r²SCAN+U predicts that V4LiOF11 [P1] has a magnetic moment per atom of 0.5 μB/atom. hybrid DFT (HSE06) gives Ga2Si2O7 [P21/c] a static dielectric constant of 8. r²SCAN+U gives Ni4MgO8 [R-3m] (temperature: 300) (remark: without scattering by spins) a lattice thermal conductivity along the most conductive direction at 300 K (BTE, r2SCAN+U) of 39.44 W/m-K, an average lattice thermal conductivity of the isotopically pure crystal at 300 K (BTE, r2SCAN+U) of 32.53 W/m-K, a κL along a at 300 K (BTE, r2SCAN+U) of 39.44 W/m-K, a b-axis lattice thermal conductivity κl at T = 300 K from Boltzmann transport theory at the r²SCAN+U level of 39.44 W/m-K and a κph ∥ c (300 K, BTE, r2SCAN with Hubbard U) of 15.06 W/m-K. AMSET without the carriers' screening of phonons (r²SCAN's bands fitted to HSE06's, with spin-orbit coupling) predicts that 2H-NbLiSe2 has a ratio of POP to total scattering rate for holes in the pristine crystal at T = 600 K of 96 %, a thermoelectric power factor (PF) anisotropy ratio, best/worst axis, with hole doping optimized for the best axis (AMSET, T = 600 K) of 2.9, an AMSET best-axis power factor S²σ at optimal hole doping at 600 K of 25.2 μW/(cm K²), an AMSET electrical conductivity at 600 K for a hole concentration of 10¹⁹ cm⁻³ of 83 S/cm and a μp from AMSET at 600 K and 10¹⁹ holes/cm³ of 52 cm²/(V s).